{"compound": "reaction Ir(C2H4)2(acac)* → Ir(C2H4)(acac)* + C2H4* on Ir(211) precovered with 1.6 acac per nm²", "system": "1.82 nm² cell, acac: acetylacetonate", "method": "rev-vdW-DF2", "remark": "this method missed its lab check on clean surfaces' barriers; the layer has a lower arrangement that the search missed; the barrier may be too high, as the path starts above the reactants' lowest state; the layer rearranges into a higher form than its reference, and a lower one may exist; the search may have missed a lower arrangement of the layer; DFT didn't follow the whole path", "activation barrier from the adsorbed reactant [eV]": 0.62, "energy of the transition state relative to the gas-phase reactant [eV]": -1.71}
{"compound": "SiCl2(ads) → SiCl(ads) + Cl(ads) on the Rh(100) surface", "method": "rev-vdW-DF2", "remark": "this method missed its lab check; the saddle is mainly another motion than the bond's breaking", "activation barrier from the adsorbed reactant [eV]": 0.19, "energy of the transition state relative to the gas-phase reactant [eV]": -3.41}